First-principles data

* gas-phase reaction Al(N(CH3)2)2(iPr-amd) → Al(N(CH3)2)2 + iPr-amd, iPr-amd: N,N'-diisopropylacetamidinate: a collision-limit estimate on ωB97M(2)//PBE0-D3(BJ) with Lindemann falloff (remark: not checked against measurements) log10 of the upper-bound first-order rate constant (s⁻¹) at 300 °C under 100 Pa of N₂ -24.6